| Compound | System | Functional | Remark | Al 2p3/2 chemical shift referenced to the substrate's own Al 2p3/2 line [eV] |
|---|---|---|---|---|
| amorphous Al2O3 surface at a coverage of 7.2 F atoms per nm² | surface Al atom (bonded to F and 4 O, and to O of the adsorbate; 1.7 Å below the adsorbate-free surface's top heavy atom) beside intact adsorbed H2O, surface coverage 0.90 nm⁻² | PBEsol ΔSCF on r2SCAN+rVV10 geometries | its lab check passed, but had no case like this; one small patch, and a learned potential made the glass; the surface is metastable, as it has a lower form; a bond of the surface opens | 0.68 |